First-principles data

LAK on r2SCAN geometries run on InGaZnO4 in the amorphous state, O atom (bonded to 2 In, 1 Ga and 1 Zn; to 2 In and 1 Ga without the defect; 3.44 Å from the defect) at an O vacancy (charge 0; the missing O was bonded to 3 In and 1 Ga; nearest metals In at 1.5 Å, In at 2.1 Å, Ga at 2.5 Å, In at 2.8 Å and Ga at 3.5 Å) (remark: such values missed their lab check; a learned potential made the glass) finished: quadrupole coupling C_Q of ¹⁷O = 2.76 MHz